First-principles data

Crystal & Symmetry & System & Functional & Typical spacing from one phosphorus atom to the closest other phosphorus atom [Å] & Typical interatomic distance from phosphorus to the closest copper atom [Å] & Typical interatomic distance from phosphorus to the closest aluminum atom [Å] & Typical spacing from one copper atom to the closest other copper atom [Å] & Typical interatomic distance from copper to the closest aluminum atom [Å] & Typical spacing from one aluminum atom to the closest other aluminum atom [Å] \\
\hline
CuAl2 (copper dialuminide) & I4/mcm, tetragonal & randomly distributed substitutional P on Al sites, c = 2.9/100 per lattice site, or 4% relative to Al sites only & GGA-PBEsol & 4.92 & 2.47 & 2.51 & 2.41 & 2.53 & 2.70 \\